r2SCAN run on La3AgO6 in P2/m finished: electron density of states mass = 2.6 m_e, effective density of conduction states at 300 K = 1e+20 per cm³, distance to the next conduction band = 3.39 eV, hole mass = 2.4 m_e, hole density of states mass = 2.8 m_e, effective density of valence states at 300 K = 1.2e+20 per cm³
r2SCAN run on ZnAuRu in P4/nmm, no. 129 finished: interband ε2 (0.5 eV) = 28, interband ε2 (0.75 eV) = 30, interband ε2 (1 eV) = 46, interband ε2 (1.25 eV) = 44, interband ε2 (1.5 eV) = 56, interband ε2 (2 eV) = 27
r2SCAN run on Zn4CuLa2Si3 in P-4m2, no. 115 finished: resistivity times mean free path along worst axis = 103 ×10⁻¹⁶ Ω m²
r2SCAN+rVV10 run on BaSeS in Cmcm, no. 63 finished: gap slope with pressure = -89.8 meV/GPa, computed gap slope with log volume = 2.72 eV, hydrostatic bulk modulus = 30.3 GPa